{"compound": "RbICl6", "space_group": "C2/c", "method": "r2SCAN+rVV10 shifted to the HSE06 gap", "refractive index at long wavelengths": 2.26, "electronic permittivity": 5.13, "refractive index at 589 nm": 2.50, "birefringence at long wavelengths": 0.044, "birefringence at 589 nm": 0.071, "Abbe number": 5.7}
{"compound": "Sr3Zn2Bi4", "space_group": "C2/m", "method": "r2SCAN+rVV10", "absorption of a small sphere in water (400 to 700 nm) [μm²/μm³]": 12, "absorption of a small sphere in water (700 to 1350 nm) [μm²/μm³]": 5.4}